According to DFT-PBEsol, the (010) surface of MgSiPAs (space group Cc) (16.5 Å film) has an IP of 5.32 eV.
At the DFT-PBEsol level, Nb2ZnAl3 (space group P63/mmc) shows a density of states within about 0.4 eV of the Fermi energy of 0.389 states/eV per atom.
At the MS-PBEl level, HfPtNiIn (space group F-43m, cubic) (remark: doubtful: it includes the strain energy of another functional's geometry) shows an enthalpy of formation of -0.66 eV atom⁻¹.
At the BEEF-vdW level, neutral V<sub>Co</sub> in FrCoBr<sub>3</sub> (space group P6<sub>3</sub>/mmc, hexagonal) (30-atom cell, chemical potentials of the pure elements) (remark: doubtful: it includes the strain energy of another functional's geometry) shows a formation enthalpy of 1.10 eV.
According to CHGNet 0.3.0 (machine-learned potential), MnGaB (space group Cmmm, orthorhombic) has a mean atomic volume of 11.5 A^3/atom.
At the hybrid DFT (HSE06) level, Cr3CAs (space group Cmcm) (remark: not the ground state) shows a theoretical bandgap of 0.00 eV.
At the DFT-PBEsol level, Sn<sub>Si</sub> in SrTiSi<sub>2</sub>O<sub>7</sub> (space group Cmcm, orthorhombic) (1 out of 8) (remark: doubtful: the cell isn't fully relaxed) shows a substitution energy of 5.25 eV.
At the DFT-PBEsol level, Ru<sub>V</sub> (site 2 of 3) in BaV<sub>3</sub>O<sub>8</sub> (space group P2<sub>1</sub>/m, monoclinic) (1 out of 12) shows a substitution energy of 5.89 eV.
At the sX-LDA level, Rb<sub>2</sub>PdCl<sub>3</sub>I(110) (space group Amm2, orthorhombic) (film thickness 8.2 Å) shows an electron affinity of 3.94 eV.
According to DFT-PBEsol, Y<sub>9</sub>Sn<sub>3</sub>PTe<sub>5</sub> (space group C2, monoclinic) (dopants close together) (remark: doubtful: the reference from which the result counts may be unsound) has a pairwise interaction energy ΔE<sub>int</sub> (positive = repulsive) of 0.012 eV.
According to r2SCAN+rVV10, the (010) surface of Rb2HOBr (space group P21/m) (6.6 Å film) has a surface energy σ of 0.32 J m-2.
According to MS-B86bl, a neutral Sr vacancy (16-fold site) in Sr3Au9Ag2 (space group C2/m) (28-atom cell, from the pure elements) (remark: doubtful: it includes the strain energy of another functional's geometry) has a formation enthalpy of 3.57 eV.
At the DFT (LDA) level, neutral Mo<sub>Al</sub> in Ti<sub>3</sub>MoAl<sub>2</sub> (space group P-3m1, trigonal) (54-atom cell, chemical potentials of the pure elements) (remark: doubtful: it includes the strain energy of another functional's geometry) shows a formation enthalpy of 0.30 eV.
According to AM05, B<sub>Si</sub> in TiSiC<sub>2</sub> (space group P3m1, trigonal) (1 out of 9) (remark: doubtful: it includes the strain energy of another functional's geometry) has a substitution energy of 3.02 eV.
According to hybrid DFT (HSE06), RhCo(100) (space group I4<sub>1</sub>/amd, tetragonal) (film thickness 7.2 Å) (remark: doubtful) has an electron work function of 4.36 eV.
At the r2SCAN+D3(BJ) level, Ga2PSb (space group I-42d) shows an enthalpy of formation of -0.33 eV atom⁻¹.
According to DFT (LDA), BaPdCuSb<sub>2</sub> (space group P4/nmm, tetragonal) (remark: doubtful) has a density of states within about 0.2 eV of the Fermi energy of 0.363 states/eV per atom.
According to vdW-DF, Mg<sub>2</sub>Sc<sub>2</sub>Ag<sub>3</sub>(0001) (space group R-3m, rhombohedral) (film thickness 14.2 Å) has a density of states within about 0.2 eV of the Fermi energy of 0.705 states/eV per atom.
At the hybrid DFT (HSE06) level, the (100) surface of Ti5ZnGa2 (space group I4/mmm) (7.9 Å film) shows a theoretical bandgap of 0.00 eV.
At the mTASK level, Sb<sub>Cd</sub> (site 2 of 2) in MgCd<sub>2</sub>Hg<sub>2</sub>Te<sub>5</sub> (space group Cm, monoclinic) (1 out of 6) (remark: doubtful: the moment doesn't fit the electron count, so bands are partly filled on this k-mesh) shows a net μ<sub>spin</sub> per cell of 0.778 μB and a largest local magnetic moment (spin contribution) of 0.258 μB.
At the DFT-PBEsol level, the (11-20) surface of LaAuSi (space group P-6m2) (10.8 Å film) shows a surface energy σ of 1.36 J m-2.
At the DFT (r2SCAN) level, Zn<sub>Ni</sub> (site 3 of 4) in Fe<sub>3</sub>Co<sub>2</sub>Ni<sub>7</sub> (space group Pm, monoclinic) (1 out of 14) shows a density of states within about 0.4 eV of the Fermi energy of 0.585 states/eV per atom, a spin polarisation in the vicinity of the Fermi level of -50.16 %, a net μ<sub>spin</sub> per cell of 32.86 μB and a largest local magnetic moment (spin contribution) of 3.051 μB.
According to MACE-MPA-0 (machine-learned potential), Nb6ON5 (space group I4/mmm) has a bulk elastic modulus of 230 GPa.
At the PET-OMat-S (machine-learned potential) level, Sc<sub>3</sub>SiTe<sub>2</sub> (space group C2/m, monoclinic) shows a lowest ω<sub>opt</sub>(Γ) (< 0 if imaginary) of 73.35 cm⁻¹.
According to HSEsol, Y<sub>5</sub>AuCu<sub>4</sub> (space group P4/mmm, tetragonal) has a density of states within about 0.2 eV of the Fermi energy of 0.483 states/eV per atom.
According to hybrid DFT (HSE06), the (10-10) surface of Pd4Cu3Al2 (space group P-3m1) (10.9 Å film) has a theoretical bandgap of 0.00 eV.
At the DFT-PBEsol level, HfTi<sub>4</sub>MoN<sub>6</sub> (space group C2/m, monoclinic) shows a lowest ω<sub>opt</sub>(Γ) (< 0 if imaginary) of 94.74 cm⁻¹.
According to r2SCAN+SOC, neutral V<sub>W</sub> (next to 4 S and 2 Te) in a sheet of NbW<sub>2</sub>S<sub>5</sub>Te (27-site supercell) has a density of states within about 0.4 eV of the Fermi energy of 0.400 states/eV per atom.
According to r2SCAN+D3(BJ)-ATM, neutral V<sub>Ga</sub> (site 3 of 4) in Ga<sub>9</sub>NAs<sub>8</sub> (space group P31m, trigonal) (36-atom cell, chemical potentials of the pure elements) (remark: doubtful) has a formation enthalpy of 3.53 eV.
At the DFT-PBEsol level, IrSbS(010) (space group Pca2<sub>1</sub>, orthorhombic) (film thickness 6.0 Å) shows an electron affinity of 4.52 eV.
According to PET-OMat-S (machine-learned potential), VCrMnSi(110) (space group F-43m, cubic) (film thickness 4.0 Å) has a surface energy σ of 2.32 J m-2.
At the PET-OMAD-S (machine-learned potential) level, ordered CdSe<sub>0.25</sub>Te<sub>0.75</sub> (space group Amm2, orthorhombic) shows a mean atomic volume of 32.7 A^3/atom.